Y,Ti-codoped polar orthorhombic (Pca2_1) ZrO2 with Y on 12.5% and Ti on 6.25% of the cation sites and compensating vacancies on 3.12% of the O sites, stress-free, Zr26Y4Ti2O62 SQS supercell, one configuration / DFT-PBEsol (remark: not checked against measurements; the polar phase is strongly distorted) / lattice constant a 5.215 Å / lattice constant b 5.094 Å / lattice constant c 5.099 Å
bare (100) face of TiN vs. amorphous SiO2 with 4.1 OH per nm², initial uptake of RuO4 after the inhibitor 1,3-dimethylimidazol-2-ylidene (100 Pa; a layer with a one-molecule gap in each cell wherever it stays, which leaves SiO2 with none), precursor gas at 10 Pa / transition-state theory on rev-vdW-DF2//r²SCAN+rVV10 (no better than guessing on published processes) (remark: this method missed its lab check on sticking probabilities; first steps on ideal surfaces, not a film's selectivity; one patch of a glass that a learned potential made; the limits are for a further step that takes 1 s or no time; the slab has a lower form; this approach missed its lab check on selectivity; uptake on SiO2 may be too high; uptake on TiN(100) may be too high) / lower limit of log10 of the uptake rate on TiN(100) over that on SiO2 (150 °C) 12.2 / lower limit of log10 of the uptake rate on TiN(100) over that on SiO2 (250 °C) 10.7 / lower limit of log10 of the uptake rate on TiN(100) over that on SiO2 (350 °C) 9.6 / upper limit of log10 of the uptake rate on TiN(100) over that on SiO2 (150 °C) 24.7 / upper limit of log10 of the uptake rate on TiN(100) over that on SiO2 (250 °C) 23.1 / upper limit of log10 of the uptake rate on TiN(100) over that on SiO2 (350 °C) 21.9